Calculations on Ta<sub>5</sub>Mo<sub>3</sub> (Pmm2, orthorhombic) with EAM (force field) yield a mean atomic volume of 17.0 Å³/atom.